Calculated properties

With HSE06-D3(BJ)//r²SCAN+rVV10, we obtain for the reaction BH3(g) + Cl* → BH2* + HCl(g) (exchange with a surface group; the two bonds swap partners) at a surface Ge atom next to Si on Cl-covered Si(001)-2×1 (2.36 nm² cell) (remark: not checked against measurements) an E$_a$ (from the adsorbed state) of 1.76 eV, a transition-state energy relative to the separated reactants of 1.42 eV, an E(TS) − E(adsorbed products) of 1.55 eV and an overall ΔE‡ including the desorption step (greatest rise from any state to any that follows it) of 1.76 eV.

With r²SCAN+rVV10, we obtain for the reaction AsH3(g) → AsH2* + H* (dissociative adsorption) at two neighbouring top atoms (bare Si and bare Si) on H/Si(111) surface, H-covered everywhere but the reaction site (1.15 nm² simulation cell) (remark: this method missed its lab check on barriers; a barrierless path may exist) an activation barrier from the adsorbed state of 0.01 eV, a transition-state energy relative to the separated reactants of -0.72 eV and a reverse barrier height E$_b$,rev of 2.03 eV.

With rev-vdW-DF2//r²SCAN+rVV10, we obtain for the reaction O-H* + Hf(OiPr)4 → O-Hf(OiPr)3* + iPrOH (first ligand exchange) on hydroxylated m-HfO$_2$(-111) with 2.3 terminal and 2.3 bridging OH groups per nm² (1.31 nm² simulation cell) (remark: r2SCAN+rVV10 missed its lab check on barriers) an activation barrier from the adsorbed state of 0.58 eV, a transition-state energy relative to the separated reactants of -2.79 eV, a reverse activation barrier measured from the adsorbed final state of 0.04 eV and an E$_a$,overall incl. desorption (largest energy increase from any state to a later one) of 0.70 eV.

Calculations on the reaction Ru(PhEt)(Et-chd·H)* + H2 → RuH(PhEt)* + Et-chd·H2 on methylated amorphous SiO2 (a model of SiOCH), with 2.8 Si-CH3 and 1.4 OH per nm², carrying the product of O-H* + Ru(PhEt)(Et-chd) → O-Ru(PhEt)(Et-chd·H)* (1.45 nm² periodic slab model) with r²SCAN+rVV10 (remark: not checked against measurements; a higher saddle may lie on the way; a lower path may exist; an unconfirmed saddle; its electronic state is in doubt; one patch of a glass that a learned potential made; the slab may have a lower form) yield an E$_a$ from the adsorbed state of 1.27 eV and a transition-state energy relative to the separated reactants of 1.22 eV.

Calculations on the etch step (*N)2(*NH)SiF + H2(g) → (*N)2SiHF···*NH2 (H2 adding across the Si-N back bond (to *NH)) on β-Si$_3$N$_4$(0001) terminated with 6.0 NH$_2$/nm² and 6.0 NH/nm² (in-plane supercell area: 1.50 nm2) with ωB97M-V//r²SCAN+rVV10 with a CCSD(T) cluster correction (remark: r2SCAN+rVV10 missed its lab check on barriers) yield an intrinsic activation energy (relative to the adsorbed reactant) of 2.90 eV, a transition-state energy relative to the separated reactants of 2.86 eV and a transition-state energy relative to the final state, E$_{TS}$ − E$_{FS}$ of 1.00 eV.

With r²SCAN+rVV10, we obtain for the reaction [C4H9S]* + Ru(dmbd)(CO)3 → [C4H9S]Ru(dmbd)(CO)2* + CO (Ru(dmbd)(CO)3 = tricarbonyl(2,3-dimethylbutadiene)ruthenium) at a full inhibitor layer of butanethiol (bound by BuSH → C4H9S* + ½ H2; 5.6 per nm²), less one molecule per cell, on bare TiN(100) (1.78 nm² cell) (remark: not checked against measurements; from a constrained structure, not a true saddle; its electronic state is in doubt; the reference layer relaxed to a lower form) an E$_a$ from the adsorbed state of 2.72 eV.

With ωB97M-V//r²SCAN+rVV10, we obtain for the reaction CH3* + H* → CH4(g) (recombinative desorption) at two neighbouring atoms of a step's edge (Si-CH3 and Si-H) on otherwise H-covered 4H-SiC(000-1) with bilayer steps (2.62 nm² cell) (remark: r2SCAN+rVV10 missed its lab check on barriers; a spin crossing wasn't calculated; a state with two lone dangling bonds may have a lower, spin-polarized form) an activation energy of 3.81 eV.

With optB88-vdW//r²SCAN+rVV10, we obtain for the reaction SiMe3(NMe2) → SiMe3* + NMe2* (SiMe3(NMe2) = (dimethylamino)trimethylsilane) on clean CoSi$_2$(111) whose top three atomic planes are Si, Co and Si, in that order (1.10 nm² periodic slab model) (remark: r2SCAN+rVV10 missed its lab check on barriers) an E$_a$ from the adsorbed state of 1.32 eV and a transition-state energy relative to the separated reactants of 0.34 eV.

With ωB97M-V//r²SCAN+rVV10, we obtain for the etch step *ZrCl + *O + HCl(g) → *ZrCl-Cl + *O-H (HCl splitting its H-Cl bond; once the site has reacted with 1 HCl) on uncovered monoclinic ZrO$_2$ (-111) (in-plane supercell area: 1.33 nm2) (remark: not checked against measurements; a barrierless path may exist; a higher saddle may lie on the way; no saddle was found) an activation energy from the initial state of 0.25 eV.

With r²SCAN+rVV10, we obtain for the reaction H2(g) + Br* → H* + HBr(g) (exchange with a surface group; the two bonds swap partners) at a surface Ge atom on Br-covered Ge(001)-2×1 (2.56 nm² cell) (remark: not checked against measurements) an activation barrier from the adsorbed state of 1.79 eV, a transition-state energy relative to the separated reactants of 1.76 eV and a reverse activation barrier measured from the adsorbed final state of 1.23 eV.

With r²SCAN+rVV10, we obtain for the reaction HfCp(OMe)3 → Hf(C5H5)(OMe)2* + OMe* (HfCp(OMe)3 = (cyclopentadienyl)trimethoxohafnium) on amorphous TiO2 with 4.1 OH per nm² (1.46 nm² cell) (remark: this method missed its lab check on barriers; one patch of a glass that a learned potential made; the saddle may be that of another motion) an E$_a$ from the adsorbed state of 0.67 eV and a transition-state energy relative to the separated reactants of -1.72 eV.

Calculations on the reaction Si-O + H2O → Si-OH + H-O of one molecule with one Si-O bond in La$_2$Si$_2$O$_7$ in the amorphous state (at a representative 1.64 Å Si–O bond, with the attacked Si coordinated by 4 O, and the leaving O by 1 Si and 2 La at 95° and 118° to that bond) with rev-vdW-DF2 on r²SCAN+rVV10 geometries (remark: barely checked against measurements; a learned potential made the glass; other bonds change too; probably about 0.2 eV too low, to judge by coupled cluster on molecules; the search is unsure in glasses with a metal; the highest of 3 saddles; includes the molecule's move from another atom, where it may react more easily; a higher saddle may lie on the way) yield a transition-state energy above the molecule's lowest state beside the bond of 1.34 eV.

Calculations on the reaction Si-O + NH3 → Si-NH2 + H-O of one molecule with one Si-O bond in MgSiO$_3$ in the amorphous state (attack on Si bonded to 4 O, cleaving one typical 1.63 Å bond to O that bridges 2 Si at 125°) with rev-vdW-DF2 on r²SCAN+rVV10 geometries (remark: barely checked against measurements; a learned potential made the glass; other bonds change too; probably about 0.2 eV too low, to judge by coupled cluster on molecules; the search is unsure in glasses with a metal; includes the molecule's move from another atom, where it may react more easily) yield a transition-state energy above the molecule's lowest state beside the bond of 3.74 eV.

With rev-vdW-DF2//r²SCAN+rVV10, we obtain for the reaction Pt(MeCp)Me3 → Pt(MeCp)Me2* + Me* (dissociative adsorption) on Ru(0001), with a quarter layer of O in hcp hollows (2×2) (1.01 nm² cell) (remark: r2SCAN+rVV10 missed its lab check on barriers; a higher saddle may lie on the way) an activation barrier from the adsorbed state of 0.61 eV, a transition-state energy relative to the separated reactants of -0.40 eV, a reverse barrier height E$_b$,rev of 0.47 eV and an energetic span of the reaction path (largest rise from any state to a later one) of 0.61 eV.

Calculations on the reaction O-H* + WCl5 → O-WCl4* + HCl on non-crystalline Al$_2$O$_3$ with 7.2 surface OH groups per square nanometer (1.11 nm² periodic slab model) with rev-vdW-DF2//r²SCAN+rVV10 (remark: r2SCAN+rVV10 missed its lab check on barriers; a lower path may exist; includes a surface proton's move; one patch of a glass that a learned potential made; the adsorbed molecule has a nearly broken bond; the slab has a lower form) yield an E$_a$ from the adsorbed state of 0.75 eV.

Calculations on the reaction Si-OH + NH3 → Si-NH2 + H2O of one molecule with one Si-OH bond in OH-containing amorphous SiO$_2$ (OH/Si molar ratio 1/6, cell composition Si$_{36}$O$_{75}$H$_6$) (at one Si–O–H site with a 114° angle, chosen for a low-energy product, scissile bond 1.62 Å, 4 O on the attacked Si, 1 H and 1 Si on the leaving O) with r²SCAN on r²SCAN+rVV10 geometries (remark: barely checked against measurements; the glass is a bond-switching model; other bonds change too; probably about 0.2 eV too low, to judge by coupled cluster on molecules; the highest of 2 saddles; includes the molecule's move from another atom, where it may react more easily) yield a transition-state energy above the molecule's lowest state beside the bond of 1.71 eV.

With rev-vdW-DF2//r²SCAN+rVV10, we obtain for the etch step NF3(g) → F (on 1 Al) + NF2 (on 2 Al) (NF3 breaking its N-F bond) on bare Al(111) (1.10 nm² cell) (remark: not checked against measurements) an intrinsic activation energy (relative to the adsorbed reactant) of 0.03 eV, a transition-state energy relative to the separated reactants of -0.08 eV, a transition-state energy relative to the final state, E$_{TS}$ − E$_{FS}$ of 3.86 eV and an effective barrier, defined as the largest rise from any state to a later state of 0.03 eV.

With rev-vdW-DF2//r²SCAN+rVV10, we obtain for the reaction aniline → C6H6N* + H* (by C-H scission) on Pt(111) (clean surface) (1.07 nm² periodic slab model) (remark: r2SCAN+rVV10 missed its lab check on barriers; its electronic state is in doubt) an E$_a$ from the adsorbed state of 1.50 eV and a transition-state energy relative to the separated reactants of -0.67 eV.

With r²SCAN+rVV10, we obtain for the reaction MoO2Cl* → MoO2* + Cl* (further dissociation; following MoO2Cl2 → MoO2Cl* + Cl*; the grafted Mo is bonded to two O of the surface) on bare (10-10)-oriented wurtzite ZnO substrate (1.34 nm² simulation cell) (remark: not checked against measurements) an activation energy of 0.48 eV and a reverse barrier height E$_b$,rev of 0.17 eV.

Calculations on the reaction Ru(EtCp)2 → Ru(EtCp)* + EtCp* (Ru(EtCp)2 = bis(ethylcyclopentadienyl)ruthenium) at a full inhibitor layer of CF3COOH (bound by CF3COOH → C2O2F3* + ½ H2; 6.1 per nm²), less one molecule per cell, on Cu(111) (clean surface) (1.48 nm² periodic slab model) with optB88-vdW//r²SCAN+rVV10 (remark: not checked against measurements; a surface atom is drawn up, over an unknown barrier; from a constrained structure, not a true saddle; the adsorbed precursor is ionized, so this holds only at about one per cell; the inhibitors move aside, over an unknown barrier) yield an E$_a$ from the adsorbed state of 4.09 eV.